Computed values

We ran RPBE on Si substituting for Mo at the coincidence interface of tetragonal MoSi2(110) with TiN(001) (antisite areal density 1/1.06 nm⁻², 6:12 coincidence-site supercell, twisted by 1.7°, with 2.7% and -3.8% strain on TiN) (remark: the same calculation in r2SCAN missed its lab check; an idealized interface, with no sites tried inside the TiN) and found that its Rice-Wang change in the work of separation per antisite atom (negative if embrittling) (antisite atom on the MoSi2 fracture surface) is -0.98 eV.

We ran r2SCAN+rVV10 on SiMe3(OEt) adsorbed on Si(100)-(2×1), with one H on each dimer atom (coverage 0.85 per nm², intact) and found that its net Bader charge on the adsorbate is -0.02 e and its vacuum level shift on adsorption is -0.15 eV.

We ran transition-state theory on r2SCAN-D4//PBE0-D3(BJ) on the gas-phase reaction Ir(iPr-amd)(CO)2 + H2 → IrH(CO)2 + HiPr-amd (iPr-amd: N,N'-diisopropylacetamidinato) (remark: not checked against measurements; the saddle lies below the separated products; oxidative addition wasn't searched) and found that its log10 of the rate per molecule in s⁻¹ under 100 Pa of the co-reactant (200 °C) is -9.5, its log10 of the rate per molecule in s⁻¹ under 100 Pa of the co-reactant (300 °C) is -5.9 and its log10 of the rate per molecule in s⁻¹ under 100 Pa of the co-reactant (400 °C) is -3.8.

We ran scalar-relativistic CCSD(T) on the scandium–thallium neutral-atom pair in isolation (lowest electronic state obtained, classical binary collision, repulsive part of the potential only, energy in the centre-of-mass frame) (remark: not checked against measurements; less sure, as one determinant describes the pair poorly) and found that its momentum-transfer cross section (at 100 eV) is 4.90 Å².

When the aqueous complexation reaction [Ga(NH₃)₄(H₂O)₂]3+ + NH₃ = [Ga(NH₃)₅(H₂O)]3+ + H₂O is calculated with ωB97M-V/C-PCM//B3LYP-D4 with no outer waters (remark: the same calculation in ωB97M-V/SMD missed its lab check), the log10 of the binding constant at 25 °C is 6.3.

We ran PBEsol + a Boltzmann size-effect model on Al₂IrLi (space group Fm-3m) (no grain boundaries, completely diffuse surface scattering, orientation average) (remark: not checked against measurements; its bulk resistivity comes from a calculation that missed its lab check) and found that its thin-film resistivity at 295 K (5 nm thick) is 17.7 μΩ cm, its thin-film resistivity at 295 K (10 nm thick) is 13.7 μΩ cm, its thin-film resistivity at 295 K (20 nm thick) is 11.5 μΩ cm and its thin-film resistivity at 295 K (50 nm thick) is 10.2 μΩ cm.

When the reaction CHCCHCCHCHO* + O* → CHCCHCCHCO* + OH* on the Ru(0001) surface is calculated with rev-vdW-DF2 (remark: not checked against measurements), the reaction energy (each species adsorbed separately) is 0.27 eV.

We ran PW6B95-D3(BJ)//ωB97X-D3(BJ) on the homogeneous gas-phase silylation step GeCl₄ + SiHCl₃ → GeCl₃SiCl₃ + HCl (remark: not checked against measurements) and found that its reaction enthalpy at 298 K is 44.0 kJ/mol.

We ran r2SCAN on HSE06 geometries on the Sn_Si–B_Si complex in low quartz (silica) (charge 0, spin 1/2, about C1 symmetry, nucleus: Si with 4 O at 1.61 to 1.63 Å, 3.86 Å from the atom with the most spin) and found that its net spin on the atom (in its Voronoi cell) is -0.001 electrons.

When the reaction Al(C2H5)Cl2* → AlCl2* + C2H5* on Al/Ir-terminated IrAl(110) is calculated with optB88-vdW//rev-vdW-DF2 (remark: the same calculation in rev-vdW-DF2 missed its lab check; an earlier saddle may be higher), the activation barrier from the adsorbed reactant is 0.22 eV and the energy of the transition state relative to the gas-phase reactant is -1.84 eV.

We ran scalar-relativistic r2SCAN on the molybdenum–osmium neutral-atom pair in isolation (lowest electronic state found, relative to the separated-atom limit) (remark: not checked against measurements) and found that its interaction energy (0.8 Å apart) is 646.5 eV, its interaction energy (0.9 Å apart) is 380.6 eV and its interaction energy (1 Å apart) is 225.9 eV.

We ran r2SCAN ΔSCF on r2SCAN+rVV10 geometries on an O atom (bonded to 3 Co of the surface; one of 3 alike) of reacted O3 (split into 3 × O (on Co)) on clean Co(0001) surface (adsorption density 1.19 nm⁻²) (remark: other products may be lower) and found that its core-level O 1s binding energy (from the Fermi level, calibrated to one measured line) is 529.22 eV.

We ran r2SCAN meta-GGA on Be₁₇Hf₂ (space group R-3m) (r2SCAN-relaxed structure) and found that its mean Fermi velocity is 6.73 ×10⁵ m/s.

When the Fᵢ–Ti_Hf complex in monoclinic hafnium oxide (lowest formation energy configuration for each q) is calculated with r2SCAN meta-GGA (remark: not checked against measurements), the relaxation volume (charge -1, Fermi level at the valence band top) is -1.2 Å³, the relaxation volume (charge -1, Fermi level at the conduction band bottom) is -2.1 Å³, the slope of the formation energy with tensile biaxial strain in the (001) plane (charge -1, Fermi level at the valence band top) is 91 meV/% and the slope of the formation energy with tensile strain under uniaxial stress along [100] (charge -1, Fermi level at the valence band top) is 26 meV/%.

When antipolar orthorhombic (Pbca) ZrO2 with Ti on 6.25% of the cation sites (clamped to the polar phase's (111) plane at -1% biaxial strain, in its own lowest orientation, one quasi-random Zr30Ti2O64 cell) is calculated with r2SCAN+rVV10, the mean Bader charge of Ti is 2.36 e, the mean Bader charge of Zr is 2.69 e and the mean Bader charge of O is -1.33 e.

We ran PBE0-D3(BJ)//ωB97X-D3(BJ) on the gas-phase dissociative electron attachment e⁻ + SnMe3(iPr) → SnMe2(iPr) + CH3⁻ (remark: not checked against measurements) and found that its thermochemical threshold energy at 0 K is 2.95 eV.

We ran optB88-vdW//rev-vdW-DF2 on the reaction CuCl* + Zn* → ZnCl* + Cu* on Cu(111) (remark: the same calculation in rev-vdW-DF2 missed its lab check; the saddle is only one stage's, and another may be higher; a lower minimum lies just before the saddle; DFT didn't follow the whole path; the top lies below the separated reactants or products) and found that its activation barrier from the separately adsorbed reactants is -0.06 eV.

We ran DD-PBE0 on r2SCAN+rVV10 cells on amorphous TeO2 (remark: a learned potential made the glass) and found that its theoretical gap with tail states is 4.42 eV.

When I at a vacancy trap on the Al sublattice of CuAl₂ (copper dialuminide) (space group I4/mcm) is calculated with r2SCAN+rVV10 on rescaled r2SCAN geometries (remark: not checked against measurements; the small cell strains the interstitial, raising its energy), the log10 of the vacancies per host atom needed to trap half of the I (100 °C) is -44.6, the log10 of the vacancies per host atom needed to trap half of the I (400 °C) is -24.6 and the log10 of the vacancies per host atom needed to trap half of the I (800 °C) is -15.4.

We ran LAK on r2SCAN geometries on an O atom (bonded to 2 In and 1 Ga at 1.86 to 2.17 Å) in a-InGaZnO₄ model prepared by cooling at 3 K/ps (defect-free quenched configuration #8) (remark: such values missed their lab check; a learned potential made the glass) and found that its quadrupole coupling C_Q of ¹⁷O is 5.08 MHz.

When wurtzite Al₀.₆₇Sc₀.₃₃N alloyed with In at 2.08% of the cation sites (unstressed, disorder represented by a single Al₃₁Sc₁₆InN₄₈ quasirandom cell) is calculated with r2SCAN meta-GGA, the static permittivity perpendicular to c (at fixed strain) is 9.54 and the static permittivity along c (at fixed strain) is 12.89.

We ran r2SCAN+rVV10 on the reaction Si-O + HF → Si-F + H-O of one molecule with one Si-O bond in amorphous Si₄₀O₇₀ (SiOₓ, x = 1.75) (at one 1.65 Å bond picked for a low transition state, with the attacked Si bonded to 3 O and 1 Si, and the leaving O to 2 Si at an angle of 135° to the bond, in the product) (remark: the glass is a bond-switching model) and found that its Bader charge of the attacked Si is 2.31 e, its Bader charge of the leaving O is -1.48 e, its Bader charge of the molecule's F is -0.86 e and its Bader charge of the transferred H is 0.68 e.

We ran B3LYP-D4/C-PCM on the aqueous-phase reaction of HF with the borosilicate glass cluster model SiF₃-OB(OH)₃⁻ that breaks the Si–O bond (3 extra explicit H2O, [etchant] = 1 M, associative pathway) (remark: this method missed its lab check) and found that its Gibbs energy rise at 25 °C (between the two points that set ωB97M-V's barrier) is 29.1 kJ/mol.

We ran binary-encounter-Bethe (BEB) theory on Hartree-Fock orbitals with an ωB97M-V threshold on gaseous CHClBr2 (name: dibromochloromethane) (remark: not checked against measurements) and found that its electron-impact ionization rate coefficient (Maxwellian electrons, kT = 2 eV) is 2.8e-16 m³/s, its electron-impact ionization rate coefficient (Maxwellian electrons, kT = 3 eV) is 2.6e-15 m³/s, its electron-impact ionization rate coefficient (Maxwellian electrons, kT = 5 eV) is 1.8e-14 m³/s and its electron-impact ionization rate coefficient (Maxwellian electrons, kT = 10 eV) is 9.3e-14 m³/s.

We ran HSE06 on r2SCAN geometries on an In atom (bonded to 7 O; 3.69 Å from the defect) at an O vacancy holding one H (charge +1; as H on metal; the missing O was bonded to 2 In and 2 Zn; nearest metals Zn at 1.8 Å, Zn at 1.9 Å, In at 2.0 Å, In at 2.6 Å and In at 3.7 Å) in amorphous In-Ga-Zn oxide (In:Ga:Zn = 4:2:3) (remark: such values missed their lab check, which had only other elements; a learned potential made the glass) and found that its quadrupole coupling C_Q of ¹¹⁵In is -148 MHz.

We ran r2SCAN meta-GGA on B at the coincidence interface of Ru(0001) with bcc Ta(110) (one solute atom per 0.76 nm², matched at 6:5 surface cells, rotated by 19.5°, Ta strained by 0.2% and -1.8%) (remark: not checked against measurements; an idealized interface, with no sites tried inside the Ta; the conductor would break within itself first) and found that its free-surface segregation energy from an interstitial site in bulk Ru (negative if bound) (solute on the Ta fracture surface) is -1.19 eV.

We ran r2SCAN+rVV10//rev-vdW-DF2 on the elementary step CH₃CH(CH₃)O* → CH₃C(CH₃)O* + H* at the N/Ti-terminated (100) surface of TiN (remark: not checked against measurements) and found that its reaction energy (each species adsorbed separately) is 1.14 eV.

When dissociative electron attachment to gas-phase SiH₃Cl yielding SiH₂Cl⁻ + H is calculated with ωB97M-V//ωB97X-D3(BJ) (remark: not checked against measurements), the thermochemical threshold energy at 0 K is 1.98 eV.

We ran r2SCAN meta-GGA on Pd3Tl2S2 (space group R-3m) (r2SCAN structure) and found that its mean Fermi velocity is 4.23 ×10⁵ m/s.

We ran rev-vdW-DF2 on atomic Cl adsorbed on Si-terminated tetragonal MoSi2(112) precovered with 8.1 Cl per nm² (supercell area of 1.24 nm²) (remark: this method missed its lab check on clean surfaces; the surface itself rearranges; the layer has a lower arrangement that the search missed; may include a further rebuilding of the surface) and found that its adsorption energy (negative if bound) is -2.54 eV and its change in adsorption energy from the clean surface (positive if weaker) is 1.23 eV.

We ran optB88-vdW//rev-vdW-DF2 on adsorbed NH₂ on the Ru/Si-terminated (110) surface of CsCl-type RuSi (supercell area of 0.97 nm²) (remark: not checked against measurements; at best metastable in rev-vdW-DF2; lies above a mixture of thinner and denser layers in rev-vdW-DF2) and found that its mean formation energy per adsorbate (13.4 per nm², against NH3(g) and H2(g)) is 0.16 eV.

When the conversion of cyclo[CH(SiH)CHCHCHCH](ads) to Cp(ads) and SiH(ads) on TiSi(210) terminated by silicon (cell setting b < c < a) is calculated with RPBE//rev-vdW-DF2, the activation barrier from the adsorbed reactant is 0.70 eV.